- TiPt2Cu (I4/mmm): DFT (r2SCAN) lattice constant a 3.926 Å, lattice constant c 7.407 Å
- Ba2CaTeO6, (110) film, about 12 Å thick: DFT (PBEsol) lattice constant a 5.918 Å, lattice constant b 8.369 Å, mean distance to the nearest neighbour 2.121 Å, height between the outermost atoms 11.19 Å
- Hf3Zr3In (P6_3/m): DFT (r2SCAN) lattice constant a 8.430 Å, lattice constant c 5.139 Å
- AlB2-type zirconium boride (P6/mmm), zirconium-site cobalt (CoZr), on 1 of 8 sublattice sites: DFT (r2SCAN) lattice constant a 3.136 Å, lattice constant c 3.551 Å, mean distance from the doped site to its 12 nearest neighbours 2.515 Å, change in volume per atom -2.001 %
- In2AlP3 (C222_1): DFT (r2SCAN) lattice constant a 5.765 Å, lattice constant b 17.23 Å, lattice constant c 5.758 Å
- MgSm2IrO6 (P2_1/c): DFT (PBEsol) (remark: doubtful) lattice constant a 5.406 Å, lattice constant b 5.602 Å, lattice constant c 9.398 Å, density 8.729 g/cm³, mean distance to the nearest neighbour 2.057 Å, β of the conventional cell 124.9 °
- ZrTaSi (P4/nmm): DFT (r2SCAN) lattice constant a 3.827 Å, lattice constant c 7.435 Å, density 9.156 g/cm³, mean distance to the nearest neighbour 2.744 Å, shortest distance between two atoms 2.706 Å
- CaY3 (P6_3/mmc): DFT (r2SCAN) lattice constant a 7.428 Å, lattice constant c 5.850 Å, density 3.645 g/cm³, mean distance to the nearest neighbour 3.616 Å, shortest distance between two atoms 3.606 Å
- Hf2Zr2C3O (R-3m): DFT (r2SCAN) lattice constant a 3.295 Å, lattice constant c 32.13 Å
- Sc2HfPd9 (P4/mmm): DFT (r2SCAN) lattice constant a 3.974 Å, lattice constant c 11.97 Å
- Zr3GeO8 (I-42m), germanium-site molybdenum (MoGe), on 1 of 4 sublattice sites: DFT (r2SCAN) lattice constant a 5.032 Å, lattice constant c 10.47 Å, mean distance from the doped site to its 4 nearest neighbours 1.930 Å, change in volume per atom 0.503 %
- WMo3S3Se5 (Pm), selenium-site antimony (SbSe) (site 4 of 5), on 1 of 10 sublattice sites: r2SCAN+D3(BJ) lattice constant a 5.654 Å, lattice constant b 3.264 Å, lattice constant c 12.87 Å, mean distance from the doped site to its 3 nearest neighbours 2.739 Å, change in volume per atom 1.138 %
- SrIrIn4 (Pmma): DFT (r2SCAN) lattice constant a 8.688 Å, lattice constant b 4.364 Å, lattice constant c 7.686 Å, density 8.422 g/cm³, mean distance to the nearest neighbour 2.838 Å, mean distance from Sr to its 13 nearest neighbours 3.528 Å
- HfZrAs2S2 (C2): DFT (r2SCAN) lattice constant a 6.258 Å, lattice constant b 12.41 Å, lattice constant c 3.630 Å
- InAl4PAs4 (Cm), Si substituting for P, 1 in 5: DFT (r2SCAN) lattice constant a 13.44 Å, lattice constant b 4.043 Å, lattice constant c 9.929 Å, mean distance from the doped site to its 4 nearest neighbours 2.460 Å, change in volume per atom 0.506 %
- MgRuIn2 (Cmcm), ruthenium-site silver (AgRu), on 1 of 6 sublattice sites: DFT (r2SCAN) lattice constant a 3.379 Å, lattice constant b 10.63 Å, lattice constant c 8.834 Å, mean distance from the doped site to its 11 nearest neighbours 2.999 Å, change in volume per atom 1.195 %